A Sr-site vacancy (V_Sr) in Sr3B2S6 (#15) (lattice site 4e (0, 0.02, 0.25), growth environment where the defect forms most readily) was studied in r2SCAN with HSE06 band edges, where its formation energy with the Fermi level at midgap equals 0.15 eV. A Cl-for-O substitution (Cl_O) in CH10AlFN2O6P2 (#63) (Wyckoff position 8g (0.17, 0.61, 0.25), in equilibrium with the host's decomposition products) was studied in r2SCAN+rVV10 with HSE06 band edges, where its formation energy with the Fermi level at midgap equals 1.62 eV.